We ran RPBE ΔSCF on r2SCAN+rVV10 geometries on a surface Ir atom (bonded to 9 Ir, and to Si of the adsorbate; level with the adsorbate-free surface's top heavy atom; one of 2 alike) beside the adsorbed product of the step SiH2Cl* → SiH2* + Cl* (earlier: SiH2Cl2 dissociates at its bond to Cl) on pristine iridium (111) substrate (coverage 0.98 per nm²) (remark: its lab check passed, but had no case like this; one H had left the Si atom beforehand, which the equation doesn't show; the product may have lower forms) and found that its binding energy of the Ir 4f7/2 photoemission line (zero at the Fermi level, calibrated using one measured line) is 60.38 eV and its E<sub>B</sub>(Ir 4f7/2) − E<sub>B</sub>(substrate Ir 4f7/2) is -0.43 eV.